First-principles data

## Rb2CdP2Se6 (space group No. 14)
r2SCAN+rVV10 shifted to the HSE06 gap results
energy at which direct absorption first reaches 1 per micrometre: 3.11 eV
theoretical onset energy in excess of the band gap E_g: 0.27 eV
energy at which direct absorption first reaches 10 per micrometre: 3.49 eV
direct absorption coefficient at 589 nm: 0.00 per μm
theoretical maximum power conversion efficiency of a 0.5 μm thick solar cell from direct absorption: 3.5 %

## C10H16 (space group P-421c)
r2SCAN+rVV10 shifted to the HSE06 gap results
energy at which direct absorption first reaches 1 per micrometre: 7.09 eV
theoretical onset energy in excess of the band gap E_g: 0.56 eV
energy at which direct absorption first reaches 10 per micrometre: 8.08 eV
direct absorption coefficient at 589 nm: 0.00 per μm
theoretical maximum power conversion efficiency of a 0.5 μm thick solar cell from direct absorption: 0.0 %

## Ca2InTaO6 (space group No. 12)
r2SCAN shifted to the HSE06 gap results
energy at which direct absorption first reaches 1 per micrometre: 5.92 eV
theoretical onset energy in excess of the band gap E_g: 0.54 eV
energy at which direct absorption first reaches 10 per micrometre: 6.21 eV
direct absorption coefficient at 589 nm: 0.00 per μm
theoretical maximum power conversion efficiency of a 0.5 μm thick solar cell from direct absorption: 0.0 %

## Cs2KPb2Cl7 (space group No. 139)
r2SCAN+rVV10 shifted to the HSE06 gap results
energy at which direct absorption first reaches 1 per micrometre: 3.22 eV
theoretical onset energy in excess of the band gap E_g: 0.00 eV
energy at which direct absorption first reaches 10 per micrometre: 3.80 eV
direct absorption coefficient at 589 nm: 0.00 per μm
theoretical maximum power conversion efficiency of a 0.5 μm thick solar cell from direct absorption: 2.7 %